diamond cubic silicon, gallium-gallium pair (Ga_Si–Ga_Si), charge -1, spin 1/2, about D3d symmetry, nucleus: Si with 4 Si at 2.36 Å, 6.54 Å from the atom with the most spin, mean of 6 alike by PBEsol on HSE06 geometries (remark: the isotropic part lacks core polarization) → Si-29 contact hyperfine constant -0.32 MHz, A_dip(²⁹Si) (A∥ = A_iso + 2A_dip) -0.58 MHz